tetragonal TmTl3 (P4/mmm) was studied in r2SCAN meta-GGA, where its crystallographic density Dx equals 11.89 g/cm^3, its formation energy ΔEcp relative to the most competing phases equals 104 meV/atom and its electronic DOS g(EF) equals 0.66 per eV per atom.

Within r2SCAN meta-GGA, trigonal Cs[B(OH)3]Cl (P3) is found to have a crystallographic density Dx of 2.55 g/cm^3 and a cohesive energy of 4.37 eV per atom.